Q: What does PBEsol give for the InAuTe2(100) surface (space group P21, #4) (13.7 Å thick)?
A: The electron affinity is 4.75 eV.